optB88-vdW gives Zr7TaC4N4 (Pm) a D(E) averaged from about 0.4 eV below to about 0.4 eV above E_F of 0.319 states/eV per atom.

SevenNet-0 (machine-learned potential) gives the (1 1 0) surface of MgS2 (Pa-3, cubic) (8.6 Å film) a surface energy γ of 0.62 J m-2.

r²SCAN gives SnGeSi4C4 (Cm) a density ρ of 4.474 g/cm^3, an avg. NN distance r_NN of 1.961 angstrom, a cell parameter a of 17.39 angstrom, a length of lattice vector b of 3.251 angstrom, a c lattice constant of 4.790 angstrom and a conventional unit cell angle β of 105.5 deg.

r²SCAN predicts that BiAu2Mg (P4/mmm, tetragonal) has a volume of 20.9 A^3/atom.

HSE06 gives Ag substituting for Cu (site 3 of 3) in Ca2Cu4AlGe3 (C222) (1 in 12) a substitution energy of 0.37 eV.

EV93 gives indium replacing silicon (In_Si) in Mg2SiO4 (Fddd, orthorhombic) (1 in 4) a total magnetization of the cell of 0.998 Bohr magnetons and a highest spin magnetic moment among all atomic sites of 0.117 Bohr magnetons.

GGA-PBEsol gives Pt3NiV2Si6 (Fmm2, orthorhombic) a calculated energy gap of 0.00 eV.

HISS gives WSi5C5N (P1, triclinic) (close pair) a D(E) averaged from about 0.4 eV below to about 0.4 eV above E_F of 0.210 states/eV per atom.

GGA-PBEsol predicts that AlTi5Rh2Cu4 (I4mm, tetragonal) (remark: doubtful: the cell and its end members may not have kept one structure) has a mixing energy relative to Cu2RhAl3 and Cu2RhTi3 in the P4/mmm structure of -31.59 meV/atom.

vdW-DF predicts that ScHfCuGa (F-43m) has a D(E) averaged from about 0.2 eV below to about 0.2 eV above E_F of 1.028 states/eV per atom, an average Fermi velocity of 1.881 10⁵ m/s and a highest spin magnetic moment among all atomic sites of 0.000 Bohr magnetons.

r²SCAN predicts that Sn substituting for As in In3AlN3As (P3m1) (1 in 4) has a D(E) averaged from about 0.4 eV below to about 0.4 eV above E_F of 0.110 states/eV per atom.

r2SCAN+D3(BJ) predicts that As substituting for O in alpha-Ga2O3 (R-3c) (1 in 24) has a total magnetization of the cell of 1 Bohr magnetons and a highest spin magnetic moment among all atomic sites of 0.316 Bohr magnetons.

optB88-vdW predicts that the (11-20) surface of Nb3TaC2N2 (P-6m2, hexagonal) (6.0 Å film) has a work function of 4.19 eV.

r²SCAN gives a neutral hydrogen interstitial (H_i) in Ag2Pd5Zr (I4/mmm, tetragonal) (32-atom cell) a maximum host-atom displacement Δr_max of 0.070 angstrom.

LDA predicts that calcium replacing rubidium (Ca_Rb) in OsRbCsO4 (I-4, tetragonal) (1 in 4) has a calculated largest eigenvalue gap in the neighborhood of the Fermi level of 1.158 eV and a calculated energy gap between occupied and unoccupied states of 0.000 eV.

WC predicts that ZnMgSn4O6 (Pm, monoclinic) (remark: doubtful: it includes the strain energy of another functional's geometry) has a ΔH_f of -1.39 eV/atom.